First-principles data

S2Si (Pa-3) / DFT (LDA) / relative energy E_rel (reference: I4/mcm structure) 272.4 meV/atom
Se2Sn (Pa-3) / SevenNet-l3i5 (machine-learned potential) (remark: doubtful: it includes the strain energy of another functional's geometry) / relative energy E_rel (reference: I4/mcm structure) 5.98 meV/atom